Simulation summary

Eliashberg theory (on r²SCAN's linear response, with PBEsol's spin-orbit correction) gives Sc2Rh3Au3 (#99) (spin-orbit: if heavy) a clean-limit coherence length (r2SCAN, with any SOC correction) of 1426 nm and a λ⟨ω²⟩ of 116 meV².

Eliashberg theory (on r²SCAN's linear response, with PBEsol's spin-orbit correction) predicts that LaRhSn (P-62m) has a clean-limit coherence length (r2SCAN, with any SOC correction) of 25 nm, a λ⟨ω²⟩ of 139 meV² and an ω_log (r2SCAN, with any SOC correction) of 10.7 meV.

Eliashberg theory (on r²SCAN's linear response, with PBEsol's spin-orbit correction) gives BiIn4Se3 (#139) a clean-limit coherence length (r2SCAN, with any SOC correction) of 101 nm, a r2SCAN λ⟨ω²⟩ with spin-orbit correction where applied of 91 meV² and an ω_log (r2SCAN, with any SOC correction) of 8.4 meV.

Eliashberg theory (on r²SCAN's linear response, with PBEsol's spin-orbit correction) predicts that KPt2In5 (#71) (spin-orbit: if heavy) has a clean-limit coherence length (r2SCAN, with any SOC correction) of 1451 nm and a r2SCAN λ⟨ω²⟩ with spin-orbit correction where applied of 47 meV².

Eliashberg theory (on r²SCAN's linear response, with PBEsol's spin-orbit correction) gives In5Te6 (#166) (spin-orbit: if heavy) a clean-limit coherence length (r2SCAN, with any SOC correction) of 254 nm, a spread of the SC gap Δ(k) over the FS (r2SCAN, incl. any SOC correction) of 31 % and a r2SCAN λ⟨ω²⟩ with spin-orbit correction where applied of 52 meV².

Eliashberg theory (on r²SCAN's linear response, with PBEsol's spin-orbit correction) gives HfTiN2 (#123) a clean-limit coherence length (r2SCAN, with any SOC correction) of 30 nm, a r2SCAN λ⟨ω²⟩ with spin-orbit correction where applied of 1096 meV² and an ω_log (r2SCAN, with any SOC correction) of 22.8 meV.

Eliashberg theory (on r²SCAN's linear response, with PBEsol's spin-orbit correction) predicts that BiIn2Se4 (#74) has a clean-limit coherence length (r2SCAN, with any SOC correction) of 60 nm, a r2SCAN λ⟨ω²⟩ with spin-orbit correction where applied of 111 meV² and an ω_log of 6.7 meV.

Eliashberg theory (on r²SCAN's linear response, with PBEsol's spin-orbit correction) predicts that Sc4TaN5 (#71) has a clean-limit coherence length (r2SCAN, with any SOC correction) of 80 nm, a r2SCAN λ⟨ω²⟩ with spin-orbit correction where applied of 922 meV² and an ω_log of 19.7 meV.